Computed values

## Li2CdGeSeS3 (space group Pmn21)
HSE06+D3 results
computed bandgap energy: 3.19 eV

## Ca6Sc2O9 (space group P-31m)
r2SCAN results
computed bandgap energy: 4.23 eV

## Hf4TlC2Bi3 (space group Amm2)
r2SCAN results
computed bandgap energy: 0.00 eV

## Na2Sr4(O2)5 (space group C2/m)
HSE06 results
computed bandgap energy: 4.56 eV

## Ga4SbP3 (space group P6_3mc)
r2SCAN+rVV10 results
computed bandgap energy: 0.85 eV

## strontium thioaluminate (space group Fddd)
HSE06 results
computed bandgap energy: 4.81 eV

## LiSrBiMoO6 (space group P2_1/m)
HSE06 results
computed bandgap energy: 3.96 eV

## HfSn2S6 (space group P-31m)
HSE06 results
computed bandgap energy: 1.97 eV

## BaLu2Te4 (space group R-3m)
HSE06 results
computed bandgap energy: 1.30 eV

## dicalcium ruthenate (space group Pbam)
r2SCAN results
computed bandgap energy: 0.89 eV

## La6Sc4Ga3Al2O21(BO3) (space group C2)
HSE06 results
computed bandgap energy: 4.79 eV

## PdO2 (space group Pnnm)
r2SCAN+rVV10 results
computed bandgap energy: 1.00 eV

## LiGdHg30Se8S24 (space group P1)
HSE06 results
computed bandgap energy: 0.76 eV

## wurtzite AgBr (space group P63mc)
HSE06 results
computed bandgap energy: 2.42 eV
experiment: AgBr (Fm-3m): band gap = 2.69 eV (single crystal, indirect)

## Li4(C2)(CN2) (space group P4/mmm)
HSE06 results
computed bandgap energy: 5.02 eV

## RbMgBi (space group P4/nmm)
G0W0 with spin-orbit coupling results
computed bandgap energy: 0.76 eV

## Be49C17N10 (space group F-43m)
r2SCANh results
computed bandgap energy: 2.44 eV

## AgRhSe2 (space group R3m)
r2SCANh results
computed bandgap energy: 1.02 eV

## MgGeTeO6 (space group P-31c)
DD-r2SCANH with spin-orbit coupling results
computed bandgap energy: 6.33 eV

## SrCa14Eu(O2)16 (space group Cm)
HSE06 results
computed bandgap energy: 2.13 eV

## Si37C35 (space group P3m1)
DD-r2SCANH results
computed bandgap energy: 2.84 eV

## TlGa3(BO3)4 (space group R32)
r2SCAN+rVV10 results
computed bandgap energy: 1.83 eV

## Ag2BeGa2O5 (space group R3m)
HSE06 results
computed bandgap energy: 2.38 eV

## Mg2SnSeI4 (space group Cmcm)
HSE06 results
computed bandgap energy: 2.51 eV

## Ga2W3Mo3Te6 (space group P-6)
r2SCAN+rVV10 results
computed bandgap energy: 0.07 eV

## Ca4LaCu4O8Cl2 (space group I4/mmm)
r2SCAN+rVV10 results
computed bandgap energy: 0.00 eV

## LiSn2O3(OH)3 (space group Cm)
HSE06 results
computed bandgap energy: 4.88 eV

## In2Ga3AlAs6 (space group P1)
r2SCAN+rVV10 results
computed bandgap energy: 0.91 eV

## SnMoO4F2 (space group P-1)
HSE06 results
computed bandgap energy: 4.21 eV

## barium orthotellurate (space group R-3)
HSE06 results
computed bandgap energy: 4.42 eV

## HfAl2Ge (space group I4/mmm)
PBEsol results
computed bandgap energy: 0.00 eV

## Ba4Ga2HfTeO12 (space group C2/m)
r2SCAN results
computed bandgap energy: 1.83 eV